First-principles data

formula	space group	functional	result
Pb3ZrTiSnO9	Pm	MACE-MPA-0 (machine-learned potential)	highest zone-centre vibration of the computed cell 792.0 cm⁻¹; energy of mixing from Pb3ZrTi2O9 and Pb3ZrSn2O9 in the Pm structure 1.135 meV/atom
BaSrHfPbO$_{6}$	Pmmm, #47	PBEsol	highest zone-centre vibration of the computed cell 762.7 cm⁻¹